crystal; case; theory; d(Ge–O_phenolic) [angstrom]; shortest Ge–OH bond length [angstrom]; maximum Ge–OH bond distance [angstrom]
[Ge(C9H6NO)(OH)5]²⁻ in aqueous solution; "octahedral, singlet, ligand bound by 1 phenolic O; ligand, in any protonation state: 8-hydroxyquinolinate"; B3LYP-D4/C-PCM with no outer waters; 2.016; 1.890; 1.921